DFT results

Task: estimate the r2SCAN result for the (100) surface of LaCu7O12 (Im-3) (ending in LaCu3O4 over 2 O, from the bulk band edges).
Answer: IP 4.70 eV

Q: What does r2SCAN give for the (010) surface of Ca2 Mg1 O6 Ru1 (P2_1/c, #14) (terminated by O over O)?
A: The surface energy per unit area is 1.07 J m⁻².

Task: estimate the r2SCAN result for the (001) surface of Cr4As3 (Cm) (ending in Cr over CrAs and, on the other side, ending in CrAs over As).
Answer: average surface energy of the two slab faces 1.01 J m⁻² and mean direction-averaged surface stress (tensile positive) -0.1 N/m

Task: estimate the r²SCAN+rVV10 with HSE06 band edges result for N on the Te site in In2 Se1 Te2 (Cc, #9) (at (0.15, 0.28, 0.9), Wyckoff 4a) (remark: further charges may be stable).
Answer: (0/-1) acceptor level above the valence band 0.23 eV and (0/-1) acceptor level below the conduction band 1.45 eV

Q: What does r2SCAN give for an isolated Sb impurity in gupeiite (Fe3Si) (remark: it replaces Si; with a chemical potential of -0.62 eV for the replaced atom)?
A: The enthalpy of solution from the pure element is 1.27 eV.

Q: What does HSE06 give for B on the Si site paired with a missing N atom in beta-Si3N4 (remark: B_Si–v_N(-2) has rearranged away from the named sites; B_Si–v_N(-4) can rearrange into a lower defect; the host may rearrange around B_Si–v_N(-4); B_Si–v_N(-4) may not be converged)?
A: The (-2/-4) transition level above the valence band is 5.75 eV and the (-2/-4) transition level below the conduction band is 0.02 eV.

Q: What does r²SCAN with HSE06 band edges give for Sn on the Sb site in Ru1 Sb1 Ta1 (F-43m, #216) (in the growth environment that most promotes this defect)?
A: The midgap formation energy is 0.17 eV.

Q: What does r²SCAN+rVV10 with HSE06 band edges give for Br on the Te site in Bi1 Ge1 Te3 (P-31m, #162)?
A: The (+1/-1) transition level above the valence band is 0.44 eV and the (+1/-1) transition level below the conduction band is 0.31 eV.

Q: What does r2SCAN give for a chemically disordered alloy of YGe0.5Co0.5 (Cmcm, #63)?
A: The volume is 22.1 Å3/atom.

Task: estimate the r²SCAN with HSE06 band edges result for a missing O atom in Mg1 O7 S2 (P-1, #2) (2i site at (0.22, 0.52, 0.86), under the growth conditions most favorable for the defect) (remark: From another starting structure this defect rearranged the whole cell, so a lower form exists, its energies are upper limits, and its levels may be wrong).
Answer: midgap formation energy 1.03 eV

Task: estimate the r²SCAN with HSE06 band edges result for Suzuki-type Na6CdCl8 (remark: only lower bounds).
Answer: p-type Fermi-level pinning energy relative to the valence band maximum 1.07 eV and n-type pinning energy below the conduction band minimum 1.39 eV

Q: What does r²SCAN+rVV10 give for the (100) surface of Al3 Ga1 Sb4 (P-43m, #215) (terminated by half a layer of GaAl over 2 Sb)?
A: The outward displacement of the outermost Ga atoms relative to the slab centre is -0.22 Å and the outward displacement of the outermost Al atoms relative to the slab centre is -1.87 Å.

Task: estimate the r²SCAN+rVV10 with HSE06 band edges result for Al on the Zn site in leiteite (ZnAs2O4).
Answer: (+1/0) donor level above the valence band 3.54 eV and (+1/0) donor level below the conduction band 1.31 eV

Task: estimate the r2SCAN result for the (11-1) surface of Ca2 F2 O2 (C2/m, #12) (terminated by F over O).
Answer: outward displacement of the outermost F atoms relative to the slab centre -0.02 Å

Q: What does r2SCAN give for the (010) surface of O6 Pb2 Ti1 Zr1 (Cm, #8) (terminated by half a layer of O over Pb2ZrTiO2)?
A: The outward displacement of the outermost O atoms relative to the slab centre is -0.48 Å.

Q: What does r2SCAN give for a dilute Se solute in alpha-MoSi2 (I4/mmm) (remark: it replaces Si)?
A: The ΔH_sol at saturation is 2.61 eV and the volume change of the host lattice is 4.4 Å³ per solute atom.